At the r2SCAN+rVV10 level, wurtzite AlN with Sr on 12.5% of the cation sites and Ge on 12.5% of the cation sites (stress-free, one quasi-random Al36Sr6Ge6N48 cell) shows a mass density of 3.918 g/cm3, an effective polar optical phonon frequency in the plane normal to c of 569 cm^-1 and an effective frequency of polar phonons polarised along c of 534 cm^-1. At the r2SCAN+rVV10 level, monoclinic (P21/c) HfO2 with Zr on 75% of the cation sites, with the dopants filling adjacent cation planes in turn, normal to the polar phase's a axis (stress-free, Zr24Hf8O64 cell) shows a mass density of 6.916 g/cm3 and an effective polar optical phonon frequency of 349 cm^-1. At the r2SCAN+rVV10 level, w-Al$_{0.67}$Sc$_{0.33}$N:B with B at 16.7% of cation sites ((0001) film at -3% biaxial strain, one quasi-random Al24Sc16B8N48 cell) shows a mass density of 3.485 g/cm3, an effective polar optical phonon frequency in the plane normal to c of 603 cm^-1 and an effective frequency of polar phonons polarised along c of 452 cm^-1. At the r2SCAN+rVV10 level, HfO$_2$ in the tetragonal P42/nmc structure with In replacing 6.25% of the cations, charge-balanced by vacancies on 1.56% of the O sites (stress-free, one quasi-random Hf30In2O63 cell) (remark: the tetragonal cell is distorted, and is tetragonal only on average) shows a mass density of 10.292 g/cm3 and an effective polar optical phonon frequency of 243 cm^-1. According to r2SCAN+rVV10, In-doped m-HfO$_2$ (P21/c), 6.25 cat% In, with 1.56% compensating O vacancies (clamped to the polar phase's (111) plane at +2% biaxial strain, in its own lowest orientation, one quasi-random Hf30In2O63 cell) has a mass density of 10.264 g/cm3 and an effective polar optical phonon frequency of 337 cm^-1. At the PBEsol level, randomly distributed Al vacancies in monoclinic AuAl in No. 11 (6.0 per 100 lattice sites, or 12% of the Al sites) (remark: the perfect host distorts too; a cell changed shape, which a film might not allow) shows a ρ of 11.2 g/cm3 and a ΔV/V$_0$ vs. the defect-free crystal with equal site count (uncertainty ≥ 0.5 percentage points) of -3.3 %. At the r2SCAN+rVV10 level, calcium- and zirconium-codoped wurtzite AlN, with 16.7% and 16.7% of cation sites occupied, respectively (stress-free, one quasi-random Al32Ca8Zr8N48 cell) shows a mass density of 3.674 g/cm3, an effective polar optical phonon frequency in the plane normal to c of 555 cm^-1 and an effective frequency of polar phonons polarised along c of 459 cm^-1. At the r2SCAN+rVV10 level, w-GaN:La with La at 16.7% of cation sites ((0001) film at 0% biaxial strain, one quasi-random Ga40La8N48 cell) shows a mass density of 6.244 g/cm3, an effective polar optical phonon frequency in the plane normal to c of 458 cm^-1 and an effective frequency of polar phonons polarised along c of 427 cm^-1. According to r2SCAN+rVV10, tetragonal (P42/nmc) Hf0.5Zr0.5O2 with In on 18.8% of the cation sites and compensating vacancies on 4.69% of the O sites (stress-free, one quasi-random Hf13Zr13In6O61 cell) (remark: the tetragonal cell is distorted, and is tetragonal only on average; nearer to cubic than to tetragonal) has a mass density of 8.046 g/cm3 and an effective polar optical phonon frequency of 267 cm^-1. According to r2SCAN+rVV10, w-AlN with 6.25% O on the anion sublattice and 2.08% compensating vacancies on the cation sublattice ((0001) film at +1% biaxial strain, Al47N45O3 cell) has a mass density of 3.208 g/cm3, an effective polar optical phonon frequency in the plane normal to c of 663 cm^-1 and an effective frequency of polar phonons polarised along c of 586 cm^-1. At the PBEsol level, randomly placed interstitial C atoms in CoSi in P213 (6.2 per 100 lattice sites) (remark: the interstitials may not be on their most stable site; a cell changed shape, which a film might not allow; not fully relaxed) shows a ρ of 6.61 g/cm3 and a ΔV/V$_0$ vs. the defect-free crystal with equal site count (uncertainty ≥ 0.5 percentage points) of 5.4 %. According to r2SCAN+rVV10, w-ZnO:Ca with Ca at 8.33% of cation sites ((0001) film at +3% biaxial strain, one quasi-random Zn44Ca4O48 cell) has a mass density of 5.351 g/cm3, an effective polar optical phonon frequency in the plane normal to c of 380 cm^-1 and an effective frequency of polar phonons polarised along c of 330 cm^-1.